Computed values

VRh$_2$Ga (P4/mmm, No. 123), v$_{Ga}^{0}$ defect, 32-atom supercell
functional: PBEsol
density of states within about 0.4 eV of the Fermi energy: 0.757 states/eV per atom

Zr$_2$GaSb$_3$ (P$\bar{4}$m2, No. 115), Sn$_{Ga}$ defect, on 1 of 4 sublattice sites
functional: rVV10
density of states within about 0.4 eV of the Fermi energy: 0.409 states/eV per atom

MoPtPdNi (P4mm, No. 99), Pt$_{Ni}^{0}$ defect, 32-atom supercell
functional: r2SCAN
density of states within about 0.4 eV of the Fermi energy: 0.836 states/eV per atom

PtTa2Te6 (P-1)
functional: r²SCAN+D3(BJ)
density of states within about 0.4 eV of the Fermi energy: 0.484 states/eV per atom